Calculated properties

AlN, substitutional Ni on the Al site, charge -1, spin 1, about Cs symmetry, nucleus: N with 3 Al at 1.85 Å and 1 Ni at 2.03 Å, 2.03 Å from the atom with the most spin by HSE06 → net p spin on the atom (in its PAW sphere) 0.039 electrons
macedonite (PbTiO3), substitutional Au on the Ti site, dopant-favourable growth limit, (Δμ_Au, Δμ_Ti) = (0, -8.05) eV with respect to the elements by r²SCAN with HSE06 band edges (remark: not checked against measurements) → formation energy with Fermi level at valence band top (charge +1) 3.02 eV, formation energy with Fermi level at valence band top (charge 0) 3.36 eV, formation energy with Fermi level at valence band top (charge -1) 3.80 eV, formation energy with Fermi level at valence band top (charge -3) 6.16 eV, formation energy with Fermi level in mid gap 1.58 eV
GaP, pair made of substitutional S on the P site and substitutional O on the P site, charge +1, spin 1/2, about Cs symmetry, nucleus: Ga with 4 P at 2.35 to 2.36 Å, 3.93 Å from the atom with the most spin, mean of 2 alike by HSE06 (remark: this charge is never the stable one) → net spin on the atom (in its Voronoi cell) 0.022 electrons, net s spin on the atom (in its PAW sphere) 0.005 electrons, net p spin on the atom (in its PAW sphere) 0.010 electrons, net d spin on the atom (in its PAW sphere) 0.004 electrons
polar orthorhombic HfO2 (space group 29) with cation-site Lu at 6.25% and compensating O vacancies on 1.56% of the O sublattice, (111) film, -2% biaxial strain, one Hf30Lu2O63 SQS by r²SCAN+rVV10 (remark: not checked against measurements) → mean static permittivity (at fixed strain) 19.8, static permittivity normal to the film (at fixed strain) 20.7, mean optical permittivity 4.69, static permittivity along the long axis a (at fixed strain) 17.6, static permittivity along b (at fixed strain) 20.8, static permittivity along the polar axis c (at fixed strain) 20.9
Ge dangling bond (backed by two Ge and one Si) with added Cl near the interface of SiO2 on relaxed Si0.25Ge0.75(001), Si0.25Ge0.75 side of interface 2, d = 0.5 Å by HSE06 (remark: one site in one model) → net spin moment (charge state 0) 0.00 μB, length of the Cl atom's shortest bond, to Ge (charge state 0) 2.184 Å, intrinsic atomic orbital (IAO) charge of the Cl atom (charge state 0) -0.28 e
wurtzite-phase ZnO(0001) after fluorination, with 5.6 bridging F per nm², etch step *ZnF + *O + HF(g) + H2O(g) → *ZnF-F + *O-H + H2O(g), where F is shared with Zn and Zn (HF splitting its H-F bond over ZnF and O, with H2O as the proton's relay), initial-state bond distances from one O at the site to Zn: 1.94, 2.01, 2.04 and 2.05 Å, surface cell of 1.08 nm² by r²SCAN+rVV10 (remark: the polar slab has an unscreened field; the saddle covers only a later part of the step) → change in the cell's outward dipole (at the transition state, from the surface before the step) -0.17 e Å
amorphous GeO2, one H2 molecule, at one cell's bottleneck, in a ring of 7 Ge and 7 O atoms, centred 2.31 Å from the nearest atom of the undisturbed glass, closest contact H to O 2.49 Å, at the transition state by r²SCAN+rVV10 (remark: a learned potential made the glass; one of the path's saddles is unconfirmed, so the barrier may be too low) → harmonic wavenumber of the guest with the glass held still (highest mode) 4400 cm-1, harmonic wavenumber of the guest with the glass held still (2nd highest mode) 530 cm-1, harmonic wavenumber of the guest with the glass held still (3rd highest mode) 400 cm-1, harmonic wavenumber of the guest with the glass held still (4th highest mode) 320 cm-1, harmonic wavenumber of the guest with the glass held still (5th highest mode) 240 cm-1
SiH3N(CH3)2* → SiH2N(CH3)2* + H* on Cl-precovered, Si-terminated Mo3Si(110) (8.9 Cl/nm²), slab cell with a surface area of 1.35 nm² by rev-vdW-DF2 (remark: this method missed its lab check on clean surfaces' barriers; the layer rearranges into a higher form than its reference, and a lower one may exist; it binds differently on the clean surface) → energy of the transition state less that on the clean surface, both relative to the gas 3.31 eV
substitutional Ga on the Al site near the interface of Al2O3 on Al0.25Ga0.75N(0001), 4.8 Å deep in a-Al2O3 on N-face Al0.25Ga0.75N (000-1), interface 2, 5 O neighbours by HISS (remark: one site in one model; shallow levels aren't counted) → stable charge across the gap of Al0.25Ga0.75N 0.00 e
dissociation of adsorbed RhCl(CO)2 into adsorbed Rh(CO)2 and Cl on B-precovered Rh(211) (10.3 B atoms per nm²), slab cell with a surface area of 1.07 nm² by harmonic transition-state theory on RPBE//rev-vdW-DF2 (remark: it may split as it lands; may be too fast, as any rise to the separated fragments isn't counted) → log10 of the forward rate constant in s⁻¹ (200 °C) 9.2, log10 of the forward rate constant in s⁻¹ (300 °C) 9.8, log10 of the forward rate constant in s⁻¹ (400 °C) 10.2
amorphous oxide of In and Ga in the atomic ratio 1:2, In atom (neighbours O at 2.08, 2.10, 2.14, 2.14 and 2.45 Å; nearest metal Ga at 2.99 Å; 2.11 Å from the defect) at an O vacancy (charge +2; the missing O was bonded to 2 In and 1 Ga; nearest metals In at 2.1 Å, Ga at 2.2 Å, In at 2.5 Å, In at 2.9 Å and In at 3.1 Å) by LAK on r²SCAN geometries (remark: such values missed their lab check, which had only other elements; a learned potential made the glass; includes a lasting rearrangement of the glass) → quadrupole coupling C_Q of ¹¹⁵In 348 MHz, field-gradient asymmetry η 0.15
zinc-blende BAs, pair made of the H interstitial and substitutional Si on the As site, charge 0, Cs symmetry, local vibrational mode: the 4th highest of 9 by r2SCAN → isotope shift of the harmonic wavenumber (³⁰Si in place of ²⁸Si at the defect's Si) -4.3 cm-1
diamond-cubic Ge [Fd-3m], Pt on Ge's site, in its lowest form at each charge by r2SCAN (remark: the spin is unsure) → lowest principal value of the elastic dipole (positive if it expands the crystal) (charge 0) -4.3 eV, middle principal value of the elastic dipole (positive if it expands the crystal) (charge 0) -4.3 eV, highest principal value of the elastic dipole (positive if it expands the crystal) (charge 0) 7.0 eV
HfZrO4 [Pc, monoclinic], pair made of an O monovacancy and substitutional Sc on the Hf site, polar orthorhombic phase, Hf and Zr in alternate (001) planes, charge +2, spin 1/2, on the O site with 2 Hf and 1 Zr at a mean 2.11 Å, about C1 symmetry, nucleus: O with 1 Hf at 2.06 Å, 1 Sc at 2.10 Å and 1 Zr at 2.20 Å, 2.72 Å from the atom with the most spin by HSE06 → principal ¹⁷O hyperfine value (smallest in size) 0.18 MHz, principal ¹⁷O hyperfine value (middle in size) 0.32 MHz, principal ¹⁷O hyperfine value (largest in size) -13.1 MHz, core-polarization part of the isotropic ¹⁷O hyperfine coupling 3.54 MHz
otherwise clean GaAs(111)A-(2×2), reaction Cl* + H* → HCl(g) (recombinative desorption) at two bonded surface atoms (Ga-Cl and As-H), in-plane supercell area 1.66 nm² by transition-state theory on ωB97M-V//r²SCAN+rVV10 (remark: r2SCAN+rVV10 missed its lab check on barriers) → log10 of the rate constant of crossing the barrier in s⁻¹ (400 °C) 3.3, log10 of the rate constant of crossing the barrier in s⁻¹ (550 °C) 5.1, log10 of the rate constant of crossing the barrier in s⁻¹ (700 °C) 6.3
α-cristobalite SiO2 (101) with silanol number αOH = 4.9 nm⁻² (single silanols), C atom (in C4H9O2Sb; bonded to 3 H and C; one of 2 alike) of the adsorbed product of the step O-Sb(OEt)2* + H → O-Sb(OEt)(OCHMe)* + H2 (earlier: Sb(OEt)3 binds at O-H and loses OEt as EtOH), adsorbed at a surface density of 0.61 × 10¹⁴ per cm² by r²SCAN on r²SCAN+rVV10 geometries (remark: the product may have lower forms; less sure, as electrons probably drifted into a level that the hole pulls down) → Bader charge of C (with the core hole, counting its charge) -1.12 e, adsorbate's gain of Bader electrons with the core hole (which overstates the charge transfer) 0.06
amorphous oxide of Ga and Zn in the atomic ratio 5:1, O atom (of a hydroxyl; neighbours Ga at 1.89 Å (which has 4 O), Ga at 1.94 Å (4 O); H at 0.968 Å; 0.97 Å from the defect) at interstitial H (charge +1; as a hydroxyl; nearest metals Ga at 2.5 Å, Ga at 2.6 Å, Ga at 3.1 Å, Ga at 3.4 Å and Ga at 3.5 Å) by r2SCAN (remark: not checked against measurements; a learned potential made the glass; without the cell's charged background, about 0.2 eV higher per unit of positive charge; with the core hole its sign may differ) → initial-state O 1s binding-energy shift (relative to its element's mean in the defect-free film) 1.64 eV, initial-state O 1s binding-energy shift (relative to the same atom without the defect) 2.42 eV
TaN [Fm-3m, cubic], freestanding 0.38 nm (111) film, thickness 3 atomic layers, two Ta-terminated surfaces, T = 300 K, I ∥ [1-21] by PBEsol on rescaled r²SCAN geometries (remark: not checked against measurements) → ballistic conductance per width 5.36 G₀/nm, ballistic conductance per cross-sectional area 1.10 ×10¹⁵ S/m², ratio to the bulk's ballistic conductance per area 0.654, ratio to the bulk's conductivity (at the same constant relaxation time) 0.410
hexagonal La2O3 [P-3m1], Co on La's site, net spin 5 μB at charge +3 and 6 μB at charge +2 by r2SCAN (remark: the same atoms are lower as another defect; may be a broken-symmetry spin state; the spin is unsure; one charge would lose its carrier to a band; from an extrapolated curve; such values missed their lab check) → relaxation energy (charge +3, from the geometry of charge +2) 0.60 eV, Huang Rhys factor (charge +3, from the geometry of charge +2) 27
sublimation 1/2 Al2(C6H14NO)2(tBu)4(s) → AlC14H32NO(g) (C6H14NO has SMILES CC(C)(C)NCC[O-]), hypothetical molecular crystal isostructural with its gallium counterpart, space group P21/c, 2 formula units per primitive cell by rev-vdW-DF2 (remark: this method missed its lab check on differences between like compounds; this functional's sublimation energies depend on the pseudopotentials) → static sublimation energy (no vibrations) 115.9 kJ/mol, sublimation enthalpy at 298 K (estimated as the static energy minus 2RT) 111.0 kJ/mol
the gas-phase oxidative addition Mo(EtCp)2 + CH4 → MoH(EtCp)2(CH3) by PW6B95-D3(BJ)//ωB97X-D3(BJ) (remark: the same calculation in ωB97M-V missed its lab check on activation energies) → activation enthalpy at 298 K (from separated reactants, singlet path) 52.1 kJ/mol
the gas-phase reaction MoOF4 + Si(NH2)4 → Mo(NHSi(NH2)3)(OH)F4, second reactant: a molecular model of an amino group; surface modeled: silicon nitride by ωB97X-D3(BJ) (remark: the new group bends back onto the metal, which a surface may not allow; a species has a lower, rearranged form) → Hirshfeld charge on the Mo in the product 0.99 e
non-crystalline In–Ga–Zn oxide with [In]:[Ga]:[Zn] = 1:2:1, In atom (bonded to 4 O and 1 H; to 5 O without the defect; 2.00 Å from the defect) at an O vacancy holding one H (charge -1; as H on metal; the missing O was bonded to 1 In, 1 Ga and 1 Zn; nearest metals Ga at 1.6 Å, Zn at 1.7 Å, In at 2.5 Å, Zn at 3.2 Å and Ga at 3.2 Å) by r2SCAN (remark: not checked against measurements; a learned potential made the glass; metals trap two of the electrons, and in HSE06 such forms are almost never as stable as charge +1; without the cell's charged background, about 0.2 eV higher per unit of positive charge; with the core hole its sign may differ) → initial-state In 1s binding-energy shift (relative to its element's mean in the defect-free film) 0.25 eV, initial-state In 1s binding-energy shift (relative to the same atom without the defect) 0.05 eV
CH2C(O)O/Ir(100) by rev-vdW-DF2 (remark: this method missed its lab check) → formation energy (against CH4(g), H2O(g) and H2(g)) 1.77 eV